First-principles data

HSE06 ΔSCF on r²SCAN+rVV10 geometries gives a C atom (bonded to N and 2 C; C-N 1.38 Å, C-C 1.40 Å) of intact adsorbed benzotriazole on dehydrated amorphous SiO2 with strained, exposed Si sites and 1.4 free OH/nm² (coverage 0.69 per nm²) (remark: not checked against measurements; one small patch, and a learned potential made the glass; the surface is metastable, as it has a lower form) a core-level C 1s binding-energy shift (relative to C bonded to N and 2 C in gaseous benzotriazole, 1.38, 1.40 and 1.41 Å from its heavy neighbours) of 1.57 eV.